With perturbation theory (r2SCAN), we obtain for AgInMg2S4 (No. 31) (temperature: 300, bands: hse06, carriers: holes, doping: 19) an ε∞ (AMSET input) of 4.8.